Calculated properties

* hexafluoroacetylacetone (enol) adsorbed on bare GaN(10-10), coverage 1.01 per nm², reacted: split into C5HO2F6 (on Ga and N) and H (on N), 1 O-H bond opened: ωB97M-V//r2SCAN+rVV10 (remark: not checked against measurements; other products may be lower) reactive adsorption energy from the gas (negative if exothermic) -4.50 eV
* ClF3 adsorbed on fluorinated bixbyite Y2O3(111), with 3.1 bridging F per nm², coverage 0.52 per nm², reacted: split into F2Cl (on Y) and F (on Y), 1 Cl-F bond opened: rev-vdW-DF2//r2SCAN+rVV10 (remark: not checked against measurements; other products may be lower) reactive adsorption energy from the gas (negative if exothermic) -4.05 eV
* MoCl5 on a Si(100)-(2×1) slab whose dimer atoms each carry one F, coverage 0.85 per nm², reacted: split into MoCl4 (on Si) and Cl (on Si), 1 Mo-Cl bond opened: r2SCAN+rVV10 (remark: not checked against measurements; other products may be lower) reactive adsorption energy from the gas (negative if exothermic) -0.75 eV
* InMe3 adsorbed on GaAs(100)-(2×2), ending in As dimers with one H each, coverage 0.78 per nm², reacted: split into InC2H6 (on As) and CH3 (on As), 1 In-C bond opened: HSE06-D3//r2SCAN+rVV10 (remark: not checked against measurements; other products may be lower) reactive adsorption energy from the gas (negative if exothermic) -2.08 eV
* O2 on unterminated Ge(111)-(2×2) adatom/rest-atom surface, coverage 0.60 per nm², reacted: 2 of its O on 1 Ge, inserted into a surface bond, and in the surface 1 Ge-Ge bond opened: ωB97M-V//r2SCAN+rVV10 (remark: the same calculation in r2SCAN+rVV10 missed its lab check; other products may be lower) reactive adsorption energy from the gas (negative if exothermic) -2.36 eV
* MoF6 on aminated m-HfO2(001) (3.8 bridging NH2 and 3.8 bridging OH per nm²), coverage 0.95 per nm², reacted: split into MoF5 (on O) and F (on Hf), 1 Mo-F bond opened: HSE06-D3//r2SCAN+rVV10 (remark: not checked against measurements; the surface is metastable, as it has a lower form; other products may be lower) reactive adsorption energy from the gas (negative if exothermic) -2.84 eV
* HfCp(NMe2)3 adsorbed on fluorinated rutile SnO2(110), with 4.7 terminal F and 4.7 bridging F per nm², coverage 0.78 per nm², reacted: its Hf on 2 F, rearranged, and in the adsorbate 5 Hf-C bonds opened and 1 C-N bond formed: RPBE-D3//r2SCAN+rVV10 (remark: not checked against measurements; electrons probably enter the slab's conduction band, so it's sensitive to the cell and method; depends on the slab's thickness; other products may be lower) reactive adsorption energy from the gas (negative if exothermic) -3.55 eV
* NF3 adsorbed on a freestanding MoS2 monolayer with one S vacancy per 16 top-layer S sites, coverage 0.72 per nm², reacted: split into NF2 (unbound) and F (on Mo), 1 F-N bond opened: rev-vdW-DF2//r2SCAN+rVV10 (remark: not checked against measurements; other products may be lower) reactive adsorption energy from the gas (negative if exothermic) -1.62 eV
* SiH2Cl2 adsorbed on InP(100)-(2×2), ending in P dimers with one H each, coverage 0.72 per nm², reacted: split into SiH2Cl (on P) and Cl (on In), 1 Si-Cl bond opened: RPBE-D3//r2SCAN+rVV10 (remark: not checked against measurements; other products may be lower) reactive adsorption energy from the gas (negative if exothermic) -0.58 eV
* ClF3 on bare wurtzite-structured ZnO(10-10), coverage 0.75 per nm², reacted: split into F2Cl (on O and Zn) and F (on Zn), 1 Cl-F bond opened: RPBE-D3//r2SCAN+rVV10 (remark: not checked against measurements; other products may be lower) reactive adsorption energy from the gas (negative if exothermic) -2.55 eV
* CF2 adsorbed on bare amorphous Al2O3, coverage 0.90 per nm², reacted: split into CF (on Al and O) and F (on Al), 1 C-F bond opened: r2SCAN+rVV10 (remark: not checked against measurements; one small patch, and a learned potential made the glass; other products may be lower) reactive adsorption energy from the gas (negative if exothermic) -3.58 eV
* MgCp2 adsorbed on bare Cu (100), coverage 0.99 per nm², reacted: split into MgC5H5 (on Cu) and C5H5 (on Cu), 5 Mg-C bonds opened: r2SCAN+rVV10 (remark: this method missed its lab check; other products may be lower) reactive adsorption energy from the gas (negative if exothermic) -2.19 eV
* acetic acid adsorbed on bare tetragonal SrTiO3(001), TiO2-ended, coverage 0.83 per nm², reacted: split into C2H3O2 (on Ti) and H (on O), 1 O-H bond opened: RPBE-D3//r2SCAN+rVV10 (remark: the real surface's reconstruction is left out; other products may be lower) reactive adsorption energy from the gas (negative if exothermic) -1.92 eV
* acetylacetone (enol) adsorbed on α-cristobalite SiO2(101) with 4.9 Si-H per nm², coverage 0.61 per nm², reacted: C5H9O2 (with H from the surface, on Si): r2SCAN+rVV10 (remark: not checked against measurements; other products may be lower) reactive adsorption energy from the gas (negative if exothermic) -1.49 eV
* Si2Cl6 adsorbate on a bare β-Si3N4(0001) slab, coverage 0.67 per nm², reacted: split into Si2Cl4 (on N and Si) and 2 × Cl (on Si), 3 Si-Cl bonds opened and 1 Si-Cl bond formed: RPBE-D3//r2SCAN+rVV10 (remark: not checked against measurements; the surface is metastable, as it has a lower form; other products may be lower) reactive adsorption energy from the gas (negative if exothermic) -6.24 eV
* SiHCl3 adsorbed on bare hexagonal La2O3(0001), coverage 0.83 per nm², reacted: split into SiHCl2 (on La and O) and Cl (on La), 1 Si-Cl bond opened: HSE06-D3//r2SCAN+rVV10 (remark: not checked against measurements; other products may be lower) reactive adsorption energy from the gas (negative if exothermic) -2.96 eV
* BCl3/RuO2(110), clean surface, coverage 0.85 per nm², reacted: split into BCl2 (on O and Ru) and Cl (on Ru), 1 B-Cl bond opened: vdW-DF2 (remark: the same calculation in r2SCAN+rVV10 missed its lab check; other products may be lower) reactive adsorption energy from the gas (negative if exothermic) -2.60 eV
* F2 adsorbed on fluorinated rutile TiO2(110), with 5.2 terminal F and 5.2 bridging F per nm², coverage 0.87 per nm², reacted: split into 2 × F (on Ti), 1 F-F bond opened: RPBE-D3//r2SCAN+rVV10 (remark: not checked against measurements; depends on the slab's thickness; the surface is metastable, as it has a lower form; other products may be lower) reactive adsorption energy from the gas (negative if exothermic) -1.65 eV
* acetic acid adsorbed on bare 4H-SiC(11-20), coverage 0.93 per nm², reacted: split into C2H3O2 (on C and Si) and H (on C), 1 O-H bond opened: rev-vdW-DF2//r2SCAN+rVV10 (remark: the same calculation in r2SCAN+rVV10 missed its lab check; other products may be lower) reactive adsorption energy from the gas (negative if exothermic) -5.09 eV
* PCl3 on a distorted clean cubic TaN(100) surface, coverage 0.65 per nm², reacted: split into P (on N and Ta) and 3 × Cl (on Ta), 3 P-Cl bonds opened: rev-vdW-DF2 (remark: the same calculation in r2SCAN+rVV10 missed its lab check; the thin slab distorts; the surface is metastable, as it has a lower form) reactive adsorption energy from the gas (negative if exothermic) -6.42 eV
* Si2Cl6 adsorbed on bare Pt(111), coverage 0.94 per nm², reacted: split into SiCl3 (on Pt), SiCl2 (on Pt) and Cl (on Pt), 1 Si-Si and 1 Si-Cl bonds opened: rev-vdW-DF2 (remark: the same calculation in r2SCAN+rVV10 missed its lab check; other products may be lower) reactive adsorption energy from the gas (negative if exothermic) -3.55 eV
* Si2Cl6 adsorbed on hydroxylated β-Ga2O3(010), with 5.8 terminal OH and 5.8 bridging OH per nm², coverage 0.73 per nm², reacted: split into Si2Cl5 (on O) and Cl (on Ga), 1 Si-Cl bond opened: HSE06-D3//r2SCAN+rVV10 (remark: not checked against measurements; other products may be lower) reactive adsorption energy from the gas (negative if exothermic) -2.15 eV
* ZrCp(NMe2)3 adsorbed on bare TiN(111), ending in Ti, coverage 0.68 per nm², reacted: split into ZrC11H21N3 (on Ti) and 2 × H (on Ti), 3 C-H bonds opened and 1 Zr-H bond formed: vdW-DF2 (remark: the same calculation in r2SCAN+rVV10 missed its lab check; other products may be lower) reactive adsorption energy from the gas (negative if exothermic) -5.73 eV
* XeF2 + clean bixbyite In2O3(111) system, coverage 0.56 per nm², reacted: split into XeF (on O) and F (on In), 1 Xe-F bond opened: r2SCAN+rVV10 (remark: not checked against measurements; other products may be lower) reactive adsorption energy from the gas (negative if exothermic) -2.16 eV